DFT results

monoclinic TaHf₂SSe₅ (Cm), 2D form, 2 layers thick by HSE12s => density of states within about 0.2 eV of the Fermi level 0.271 states/eV per atom
(010) orthorhombic Ni₂Ti₄P₃ surface (Amm2), 16.1 Å thin film by DFT-HSE06 => density of states within about 0.2 eV of the Fermi level 0.418 states/eV per atom